tetragonal Pt₈Zn₂As (P4/mmm) by r²SCAN → mean Bader charge on platinum atoms -0.26 e, mean Bader charge on zinc atoms 0.83 e, mean Bader charge on arsenic atoms 0.41 e